Simulation summary

Pb substituting for W (11-fold site) in WAl4 (space group P1) (1 in 6) was studied in r²SCAN, where its lattice parameter along the a axis equals 5.276 Å, its length of lattice vector b equals 5.308 Å, its c-axis length equals 9.311 Å, its average distance from the impurity site to the 11 nearest atoms equals 2.970 Å and its volume change per atom equals 3.909 %.